Fe₂Ni₂Ga (R-3m, no. 166)
functional: PBEsol+DMFT
largest lasting moment of a d shell in the paramagnet: 2.275 μB
largest instantaneous moment of a d shell: 2.579 μB

PbMnBr₂I₂ (C2/m, no. 12)
functional: PBEsol+DMFT
largest lasting moment of a d shell in the paramagnet: 4.877 μB
largest instantaneous moment of a d shell: 4.889 μB